DFT results

1. Li4AgBr5 (R-3m): DFT (PBE) hole mass (harmonic mean over directions) 1.458 m_e
2. KLiTa2O6 (R3): DFT (PBEsol) (remark: doubtful) hole mass (harmonic mean over directions) 3.920 m_e
3. K4AgAuSbAs (Cm): PBEsol+D3 hole mass (harmonic mean over directions) 1.354 m_e
4. Sr2HfSnO6 (I4/m): DFT (PBEsol) (remark: doubtful) hole mass (harmonic mean over directions) 2.078 m_e